the aqueous conversion of [Au(HSO4)(OH)(H2O)2]⁺ (square planar, singlet, ligand bound by 1 sulfuryl O, protonated at sulfuryl O) to [Au(SO4)(H2O)2]⁺ (square planar, singlet, ligand bound by 2 sulfuryl O) (balanced by liquid water; ligand, in any protonation state: sulfate) was studied in LC-ωPBE-D3(BJ)/SMD//B3LYP-D4 with no outer waters (remark: not checked against measurements), where its standard Gibbs free energy change at 25 °C equals 9.6 kJ/mol.

Within PBEsol, the band of the rock of SiH3 bonded to O (2 modes per cell) at the reacting site before the step O-H* + O-SiH3* → (O)2SiH2* + H2 (earlier: SiH3(NiPr2) binds at O-H and loses NiPr2 as HNiPr2) on amorphous SiO2 surface with 4.1 OH groups per nm² (A_cell = 1.5 nm²) (remark: not checked against measurements; one small patch, and a learned potential made the glass; less sure, as it couples to atoms that were held) is found to have an out-of-plane IR intensity per cell of 18 km/mol.

tailed-C7 adsorbed on Mo(110) (tailed-C7: a ring of six bare carbon atoms with a seventh on it) was studied in optB88-vdW//rev-vdW-DF2 (remark: the same calculation in rev-vdW-DF2 missed its lab check), where its formation energy relative to CH4(g) and H2(g) equals 9.00 eV.

Within HSE06 (partly with r2SCAN force constants) + T-matrix and Boltzmann transport, Mg on B's site in BN (space group F-43m) (charge +1, 2 unpaired electrons, no free-carrier scattering, 1e20 defects/cm³) (remark: the same calculation in r2SCAN missed its lab check on dopants that give free carriers; leaves out scattering by the defect's spin or reorientation; rough, as its spin state depends on the k-points) is found to have a κ_lat at 300 K with the defects modeled as pure mass disorder of 640 W/m·K.

Si-doped BaTiO3 perovskite (1 Si replacing Ti per 8 f.u.) (stress-free, space group Cm) was studied in r2SCAN+rVV10 (remark: not checked against measurements; functionals give different space groups), where its largest O displacement magnitude u_max from ideal positions equals 0.21 Å.

An O atom (bonded to 4 In at 2.13 to 2.27 Å) in amorphous In-Ga-Zn oxide (In:Ga:Zn = 4:1:1) (defect-free, quenched sample 1) was studied in HSE06 on r2SCAN geometries (remark: such values missed their lab check; a learned potential made the glass), where its C_Q (e²qQ/h) of ¹⁷O equals -2.18 MHz.

One CO molecule in amorphous SiOCN with 11% H (modelled as Si40O40N18C10H14) (at one cell's bottleneck, in a ring of 8 Si, 1 C, 2 N and 5 O atoms, centred 2.18 Å from the nearest atom of the undisturbed glass, closest contact C to H 2.36 Å) was studied in r2SCAN+rVV10 (remark: not checked against measurements; the glass is a bond-switching model; for the intact gas, which may also react with the glass), where its percolation barrier for permeation through the glass, measured from the free gas equals 0.21 eV, its bottleneck energy of the easiest diffusion path through the glass, relative to the most stable site equals 0.53 eV and its ZPVE contribution to the permeation energy barrier equals 0.05 eV.

the gas-phase dissociative electron attachment e⁻ + ZrCl3(OSiMe3) → ZrCl2(OSiMe3) + Cl⁻ was studied in B2GP-PLYP-D3(BJ)//ωB97X-D3(BJ) (remark: not checked against measurements), where its thermodynamic energy threshold E_thr at 0 K equals 1.57 eV.